Crystal; Symmetry; Theory; Remark; net magnetization [Bohr magnetons per atom]
Li2TiTeO6; P2/c; hybrid DFT (HSE06); -; 0.00
Fe2BiO; I4_1/amd; DFT (r2SCAN); -; 0.00
FeNiAl5; Cmcm; DFT (r2SCAN); -; 0.00
tin dioxide; Fd-3m; DFT (r2SCAN); -; 0.00
ZrSeS; P3m1; r2SCAN+rVV10; -; 0.00
LiPd2In4; P4/mmm; DFT (r2SCAN); -; 0.00
Ba5CdAl5; P-6m2; DFT (r2SCAN); -; 0.00
BaPd2S4; P2_1/m; DFT (r2SCAN); -; 0.00
Hf2PSe2; R-3m; DFT (r2SCAN); -; 0.00
HfGeTe3; Pnma; HSE06+D3; -; 0.00
GaSi2P; R3m; DFT (r2SCAN); -; 0.00
Ag2HgSnTeSe3; Cm; DFT (r2SCAN); -; 0.00
TaBr4Cl; P-1; hybrid DFT (HSE06); -; 0.00
Pd5Te7; C2/m; DFT (r2SCAN); -; 0.00
SiSeS; C2/m; r2SCAN+rVV10; -; 0.00
BaPdZn3; Imma; DFT (r2SCAN); -; 0.00
Mg30ZnMnO32; P4/mmm; r2SCAN+U; the magnetic order is undecided; 0.08
Bi2(SeO3)3; P21/c; r2SCAN+rVV10; -; 0.00
AgZnGaS3; C222_1; DFT (r2SCAN); -; 0.00
PdSO4; P42/m; DFT (r2SCAN); -; 0.00
Al2GeTe; I-42d; DFT (r2SCAN); -; 0.00
CdTeI; C2/m; DFT (r2SCAN); -; 0.00
rubidium difluoroiodate; Pca2_1; r2SCAN+rVV10; -; 0.00
Cu3In3O8; P2_1/c; r2SCAN+rVV10; -; 0.00